Simulation summary

r²SCAN run on MoC, (11-20) film, about 7 Å thick, with P for the outermost C finished: work function Φ = 4.5 eV
SCAN run on OsSbSe (P21/c), (010) surface, 9.5 Å film finished: work function Φ = 4.7 eV
DFT-LDA run on C54 TiSi₂, (100) slab, 4.8 Å film finished: work function Φ = 4.1 eV; vs lab value: TiSi2 (Fddd): work function = 3.95 eV
PBE+D3(BJ) run on Sn₂H, 2D sheet, with Cl for the outermost H (remark: doubtful) finished: work function Φ = 6.3 eV
DFT-LDA run on MoGeSi (Pmn2₁), (100) slab, 6.8 Å film finished: work function Φ = 4.7 eV
GGA-PBE run on Ni3S2 (R32), (10-11) surface, 12.2 Å film finished: work function Φ = 4.6 eV
GGA-PBEsol run on ordered W₀.₅Mo₀.₅Si₂ (C2/m), (100) slab, 3.9 Å film finished: work function Φ = 4.5 eV
rVV10 run on ordered Sn₀.₅Ge₀.₅Se (Pmc2₁), 2D sheet, 5 layers (remark: doubtful) finished: work function Φ = 5.0 eV
GGA-PBE run on Nb₂TaC₃ (Immm), (001) slab, 19.0 Å film finished: work function Φ = 3.8 eV
GGA-PBEsol run on WC-type NbN (P-6m2), (11-20) surface, 7.3 Å film finished: work function Φ = 4.1 eV; vs lab value: NbN (phase not stated): work function = 3.92 eV
GGA-PBEsol run on FeCo (P6̄m2), (112̄0) slab, 8.6 Å film (remark: doubtful) finished: work function Φ = 4.6 eV
GGA-PBE run on NiSi (Pmmn), (001) slab, 4.7 Å film finished: work function Φ = 4.5 eV; vs lab value: NiSi (Pnma): work function = 4.82 eV
GGA-PBE run on AlNi, (110)-oriented slab, about 12 Å thick, with Pt for the outermost Al finished: work function Φ = 5.1 eV
GGA-PBEsol run on TaC, (001) film, about 11 Å thick, with Zr for the outermost Ta finished: work function Φ = 3.1 eV
GGA-PBEsol run on Au₂Cu (C2/c), (001) slab, 4.6 Å film finished: work function Φ = 5.3 eV
WC run on GaTe, neutral Te(Ga) in a sheet, 36-atom cell (remark: doubtful) finished: work function Φ = 4.8 eV
PBE+D3(BJ) run on NbSSe (R3m), 2D sheet, 4 layers (remark: doubtful) finished: work function Φ = 5.9 eV
DFT-LDA run on TaVC₂ (P4/mmm), (110) slab, 4.3 Å film finished: work function Φ = 3.8 eV
GGA-PBEsol run on Ru₂TaTi (P4/mmm), (110) slab, 6.6 Å film finished: work function Φ = 4.7 eV
r²SCAN+SOC run on SnCuAg₂ (P2₁/m), (100) slab, 14.6 Å film finished: work function Φ = 4.4 eV
GGA-PBEsol run on AlAgCu₂Li₄ (R3̄m), (112̄0) slab, 4.2 Å film finished: work function Φ = 2.9 eV
GGA-PBE run on GeP₃ (R3̄m), (101̄1) slab, 5.1 Å film finished: work function Φ = 4.1 eV
GGA-PBEsol run on PtRu (P6̄m2), (112̄0) slab, 5.5 Å film finished: work function Φ = 5.0 eV
GGA-PBE run on NbB, (001) film, about 8 Å thick finished: work function Φ = 3.4 eV